At the LAK on r2SCAN geometries level, heavily Be-doped 4H-SiC (P6_3mc) with 6.25% substitution on the C sublattice (3.0×10²¹ cm⁻³) (dopants: neutral and periodic, site: quasi-cubic, neighbors: 4 Si, lattice: undoped r2SCAN, site symmetry: 3m, SOC: off) (remark: not checked against measurements) shows a calculated host Eg without dopants of 3.008 eV.
According to TASK on r2SCAN geometries, Zn2SnO4 (P4122) with Si on 6.25% of the Sn sites (7.7×10²⁰ cm⁻³) (periodic array of neutral dopants, at the undoped r2SCAN lattice, no spin-orbit coupling) (remark: not checked against measurements) has a calculated host Eg without dopants of 2.894 eV.
At the DFT (r2SCAN) level, anatase TiO2 (I41/amd) with Sb/(Sb+Ti) = 1.56% (4.6×10²⁰ cm⁻³) (periodic dopants in the neutral charge state, lattice vectors of the r2SCAN-relaxed undoped host, spin-orbit effects omitted) (remark: not checked against measurements) shows a calculated host Eg without dopants of 2.548 eV.
At the HSE06 on r2SCAN+rVV10 geometries level, hexagonal 2H-WS2 (P63/mmc) with S sites 2.08% occupied by C (7.7×10²⁰ dopants/cm³) (bulk layered structure, periodically repeated neutral impurities, r2SCAN+rVV10 lattice of the pure host, spin-orbit coupling not included) (remark: not checked against measurements) shows a calculated host Eg without dopants of 1.576 eV and a calculated minimum filled-to-empty band gap E_gap of the doped material across the Brillouin-zone sampling points of 0.955 eV.